Computed values

Q: What does LDA give for Cd4MgZn3S2Te6 [No. 8] (remark: doubtful: it includes the strain energy of another functional's geometry)?
A: The excess enthalpy over a mechanical mixture of P3m1 Cd2Zn2STe3 and P3m1 Cd2Mg2STe3 is -21.87 meV atom⁻¹.